Fe6Co5Mn [Pmmm, no. 47]
functional: PBEsol
net magnetization: 2.2 Bohr magnetons per atom

rock-salt tantalum carbide, uniaxially strained by +1.5% along [111], zero transverse strain
functional: LDA
remark: doubtful: it includes the strain energy of another functional's geometry
strain energy: 11.78 meV atom⁻¹